compound	theory	remark	result
a single Ir adatom at a close-packed step of W(110)	transition-state theory on RPBE with r²SCAN+rVV10's prefactor	the same calculation in r2SCAN+rVV10 missed its lab check on barriers	single-path rate of terrace migration by hopping at 25 °C 0.00040 s⁻¹; single-path rate of terrace migration by hopping at 100 °C 0.49 s⁻¹; single-path rate of terrace migration by hopping at 250 °C 1600 s⁻¹
lone Mo adatom at a square-microfaceted A step on Au(111)	transition-state theory on RPBE with r²SCAN+rVV10's prefactor	the same calculation in r2SCAN+rVV10 missed its lab check on barriers; the adatom is metastable, as it's lower once it enters or rearranges the surface; only a scale, as the barrier is under 3 kT	single-path rate of terrace migration by hopping at 250 °C 1.1e+11 s⁻¹; single-path rate of terrace migration by hopping at 400 °C 2e+11 s⁻¹
lone Co adatom at a square-microfaceted A step on Ir(111)	transition-state theory on RPBE with r²SCAN+rVV10's prefactor	the same calculation in r2SCAN+rVV10 missed its lab check on barriers	single-path rate of terrace migration by hopping at 25 °C 7.5e+08 s⁻¹; single-path rate of terrace migration by hopping at 100 °C 3.8e+09 s⁻¹; single-path rate of terrace migration by hopping at 250 °C 2.4e+10 s⁻¹; single-path rate of terrace migration by hopping at 400 °C 6.7e+10 s⁻¹
lone Sb adatom at a square-microfaceted A step on Pd(111)	transition-state theory on RPBE with PBEsol's prefactor	the same calculation in r2SCAN+rVV10 missed its lab check on barriers; the slab's magnetism may be an artefact; only a scale, as the barrier is under 3 kT	single-path rate of terrace migration by hopping at 100 °C 1.2e+11 s⁻¹; single-path rate of terrace migration by hopping at 250 °C 2.7e+11 s⁻¹; single-path rate of terrace migration by hopping at 400 °C 4.3e+11 s⁻¹
single Au adatom at a close-packed step on vicinal Pt(100)	transition-state theory on PBEsol with r²SCAN+rVV10's prefactor	the same calculation in r2SCAN+rVV10 missed its lab check on barriers	single-path rate of terrace migration by hopping at 25 °C 2.7 s⁻¹; single-path rate of terrace migration by hopping at 100 °C 650 s⁻¹; single-path rate of terrace migration by hopping at 250 °C 340000 s⁻¹; single-path rate of terrace migration by hopping at 400 °C 1.1e+07 s⁻¹
single Zn adatom at a close-packed step on vicinal Ta(110)	transition-state theory on r²SCAN+rVV10 with PBEsol's prefactor	this method missed its lab check on barriers; the program warned about an electronic state; the slab's magnetism may be an artefact	single-path rate of terrace migration by hopping at 25 °C 5.7e+08 s⁻¹; single-path rate of terrace migration by hopping at 100 °C 2.7e+09 s⁻¹; single-path rate of terrace migration by hopping at 250 °C 1.6e+10 s⁻¹; single-path rate of terrace migration by hopping at 400 °C 4.2e+10 s⁻¹
a single Mn adatom at a B step (with a triangular microfacet) of Mg(0001)	transition-state theory on PBEsol with r²SCAN+rVV10's prefactor	the same calculation in r2SCAN+rVV10 missed its lab check on barriers; only a scale, as the barrier is under 3 kT	single-path rate of terrace migration by hopping at 25 °C 4.2e+11 s⁻¹; single-path rate of terrace migration by hopping at 100 °C 5.1e+11 s⁻¹; single-path rate of terrace migration by hopping at 250 °C 6.2e+11 s⁻¹; single-path rate of terrace migration by hopping at 400 °C 7e+11 s⁻¹
single Sb adatom at a triangular-microfacet step edge (B step) on the (111) face of Al	transition-state theory on RPBE with r²SCAN+rVV10's prefactor	the same calculation in r2SCAN+rVV10 missed its lab check on barriers	single-path rate of terrace migration by hopping at 25 °C 7.4e+08 s⁻¹; single-path rate of terrace migration by hopping at 100 °C 3.6e+09 s⁻¹; single-path rate of terrace migration by hopping at 250 °C 2.2e+10 s⁻¹; single-path rate of terrace migration by hopping at 400 °C 6.1e+10 s⁻¹
single Zr adatom at a close-packed step on vicinal Mo(110)	transition-state theory on PBEsol with r²SCAN+rVV10's prefactor	the same calculation in r2SCAN+rVV10 missed its lab check on barriers	single-path rate of terrace migration by hopping at 25 °C 1.9e+07 s⁻¹; single-path rate of terrace migration by hopping at 100 °C 1.9e+08 s⁻¹; single-path rate of terrace migration by hopping at 250 °C 2.5e+09 s⁻¹; single-path rate of terrace migration by hopping at 400 °C 1.1e+10 s⁻¹
single Ni adatom at a triangular-microfacet step edge (B step) on the (111) face of Ag	transition-state theory on PBEsol with r²SCAN+rVV10's prefactor	the same calculation in r2SCAN+rVV10 missed its lab check on barriers; only a scale, as the barrier is under 3 kT	single-path rate of terrace migration by hopping at 25 °C 1.3e+11 s⁻¹; single-path rate of terrace migration by hopping at 100 °C 2.2e+11 s⁻¹; single-path rate of terrace migration by hopping at 250 °C 4.2e+11 s⁻¹; single-path rate of terrace migration by hopping at 400 °C 6e+11 s⁻¹
lone Bi adatom at a square-microfaceted A step on Ru(0001)	transition-state theory on r²SCAN+rVV10 with PBEsol's prefactor	this method missed its lab check on barriers; the slab's magnetism may be an artefact	single-path rate of terrace migration by hopping at 25 °C 3.9e+09 s⁻¹; single-path rate of terrace migration by hopping at 100 °C 1.2e+10 s⁻¹; single-path rate of terrace migration by hopping at 250 °C 4.6e+10 s⁻¹
single Pd adatom at a triangular-microfacet step edge (B step) on the (0001) face of Ti	transition-state theory on PBEsol	the same calculation in r2SCAN+rVV10 missed its lab check on barriers	single-path rate of terrace migration by hopping at 25 °C 2.6e+09 s⁻¹; single-path rate of terrace migration by hopping at 100 °C 1e+10 s⁻¹; single-path rate of terrace migration by hopping at 250 °C 4.7e+10 s⁻¹